[DD-PBE0 on HSE06 geometries] periclase (magnesium oxide), V_Mg–Al_Mg center, charge +1, spin 1, about C2v symmetry, nucleus: Mg with 6 O at 2.05 to 2.14 Å, 2.14 Å from the atom with the most spin, mean of 4 alike (remark: the isotropic part lacks core polarization): isotropic hyperfine constant a(²⁵Mg) = 1.03 MHz, b(²⁵Mg) = (A∥ − a)/2 = -0.12 MHz